WMoSe4, sheet, +1.2% uniaxial strain in its plane, at right angles to a shortest lattice vector by PBEsol -> electron affinity 3.76 eV
NbNiCuO4 [P4122] by PBE+U -> ΔE_f -1.89 eV/atom